Computed values

compound & system & method & remark & result \\
\hline
the gas-phase dissociative electron attachment e⁻ + WO2Br2 → WO2Br⁻ + Br & - & ωB97M-V//ωB97X-D3(BJ) & not checked against measurements & thermodynamic threshold energy at 0 K 1.19 eV \\
methylated amorphous SiO2 with 2.8 × 10¹⁴ Si-CH3/cm² and 1.4 × 10¹⁴ OH/cm² (SiOCH model) & (benzene)(1,3-cyclohexadiene)ruthenium adsorbed on a full inhibitor layer of bis(dimethylamino)dimethylsilane (bound by SiMe2(NMe2)2 + H* → SiC4H12N* + C2H7N; 0.7 per nm²), 1.45 nm² surface unit cell & optB88-vdW//r²SCAN+rVV10 & not checked against measurements; one patch of a glass that a learned potential made; the slab may have a lower form & energy of molecular adsorption, with negative values meaning bound -0.89 eV \\